Calculated properties

According to r2SCAN+rVV10, the etch step (*Si)2(*SiH)Si• + CH3F(g) → (*Si)2(*SiH)SiF + CH3(g) (the dangling bond taking F from CH3F) on Si(100)-(2×1), with one H on each dimer atom (1.18 nm² cell) has a length of the new Si-F bond in the product of 1.62 Å.